First-principles data

Calculations on the reaction Cl* + H* → HCl(g) (recombinative desorption) at the two atoms of one dimer (Si-Cl and Si-H) on chlorine-passivated (2×1) reconstruction of the silicon (001) surface, outside the reaction site (2.36 nm² cell) with transition-state theory on HSE06-D3(BJ)//r2SCAN+rVV10 with a CCSD(T) cluster correction (remark: r2SCAN+rVV10 missed its lab check on barriers; the products lie above the transition state; the saddle may be that of another motion) yield a log10(k/s⁻¹) at 400 °C of -5.3, a log10(k/s⁻¹) at 600 °C of -0.8, a log10(k/s⁻¹) at 800 °C of 2.0 and a log10(k/s⁻¹) at 1000 °C of 3.9.
Calculations on the reaction NiCp2(g) + 2 SiH4(g) → NiSi2(s) + 2 CpH(g) + 3 H2(g) with r2SCAN+rVV10//rev-vdW-DF2 (remark: this method missed its lab check, putting depositions too far uphill) yield an electronic energy of reaction of -1.97 eV, a reaction Gibbs energy at 200 °C with all gaseous species at partial pressures of 1 bar of -2.99 eV, a reaction Gibbs energy at 300 °C with all gaseous species at partial pressures of 1 bar of -3.21 eV and a reaction Gibbs energy at 400 °C with all gaseous species at partial pressures of 1 bar of -3.43 eV.